With PBEsol, we obtain for ZrZn2Si in P4/mmm a θ_D from the mean sound velocity of 439.4 K. With PBEsol, we obtain for cubic NiGaAl in F-43m, no. 216 a θ_D from the mean sound velocity of 394.3 K. With HSE06, we obtain for trigonal VMoAs2 in P-3m1, no. 164 a θ_D from the mean sound velocity of 520.7 K. Calculations on Sn2Ge7Si in Cm with MACE-MPA-0 (machine-learned potential) yield a θ_D from the mean sound velocity of 274.5 K. Calculations on orthorhombic RuAsP in Pmn21, no. 31 with PBEsol yield a θ_D from the mean sound velocity of 551.7 K. Calculations on rhombohedral Cd3Mg2STe4 in R3m, no. 160 with PBEsol yield a θ_D from the mean sound velocity of 175.1 K. Calculations on tetragonal NbRuCo2 in P4/mmm, no. 123 with PBEsol yield a θ_D from the mean sound velocity of 520.3 K. With PBEsol, we obtain for orthorhombic Zr4PtZn in Cmmm, no. 65 a θ_D from the mean sound velocity of 266.4 K. Calculations on rhombohedral LaCuAuAg in R3m, no. 160 with PBEsol yield a θ_D from the mean sound velocity of 187.7 K. Calculations on orthorhombic Cs3InP2 in Ibam, no. 72 with PBEsol yield a θ_D from the mean sound velocity of 144.6 K. Calculations on tetragonal Ag3Pt in I4/mmm, no. 139 with PBEsol yield a θ_D from the mean sound velocity of 240.0 K. Calculations on rhombohedral CdGaAsS in R3m, no. 160 with LDA yield a θ_D from the mean sound velocity of 286.1 K. With PBEsol, we obtain for hexagonal TaRuGe in P-6m2, no. 187 a θ_D from the mean sound velocity of 363.8 K. With PBEsol, we obtain for rhombohedral TeSO6 in R-3, no. 148 a θ_D from the mean sound velocity of 769.9 K. With PBEsol, we obtain for MgPbSSe in C2/m a θ_D from the mean sound velocity of 260.9 K. Calculations on trigonal Cd2Mg2SSe3 in P3m1, no. 156 with PBEsol yield a θ_D from the mean sound velocity of 213.1 K. Calculations on orthorhombic GaAl2B2N5 in Imm2, no. 44 with PET-OMAD-S (machine-learned potential) yield a θ_D from the mean sound velocity of 980.0 K. With PET-OMAD-S (machine-learned potential), we obtain for orthorhombic Al5P2As2Sb in Imm2, no. 44 a θ_D from the mean sound velocity of 378.0 K. With PBEsol, we obtain for orthorhombic WMoRu5Rh in Amm2, no. 38 a θ_D from the mean sound velocity of 520.5 K. Calculations on monoclinic MoNAs in C2/m, no. 12 with PBEsol yield a θ_D from the mean sound velocity of 404.4 K. Calculations on SrAg2SnGe in Imm2 with PBEsol yield a θ_D from the mean sound velocity of 247.7 K. Calculations on SnHfO3 in R3m with PBEsol yield a θ_D from the mean sound velocity of 366.4 K. Calculations on orthorhombic Ti5Ir in Cmmm, no. 65 with PBEsol yield a θ_D from the mean sound velocity of 345.4 K. With PET-OMAD-S (machine-learned potential), we obtain for monoclinic In3AlP2Sb2 in Cm, no. 8 a θ_D from the mean sound velocity of 241.0 K.